[HSE06 hybrid DFT] a-HfO2/a-SiO2 interface with a nearby oxygen vacancy, 5.5 Å deep in the a-HfO2 layer measured from interface 1, bonded to 3 Hf (remark: one site in one model; this method missed its lab check): isotropic 177Hf hyperfine splitting constant of the atom bearing the most spin density, in the +1 charge state = 287.7 MHz